Task: estimate the DFT (r2SCAN) result for the Ba-Rh-In compound BaRh$_2$In$_2$ (No. 129).
Answer: ΔH$_f$ -0.50 eV/atom

Task: estimate the DFT (r2SCAN) result for Ti$_4$Ge$_3$Si (No. 11).
Answer: ΔH$_f$ -0.66 eV/atom